Simulation summary

Crystal & Method & Work of separation [J/m²] & Shortest distance across [Å] & Interface dipole [eV] \\
\hline
hexagonal GaN(10-10)/wurtz-stannite Cu$_{2}$CdSiS$_{4}$(110) interface & r2SCAN+rVV10 & 0.862 & 1.95 & -0.255 \\
cubic AlP(110)/cubic Cu$_{3}$NbS$_{4}$(110) interface & r2SCAN+rVV10 & 0.834 & 2.22 & -1.09 \\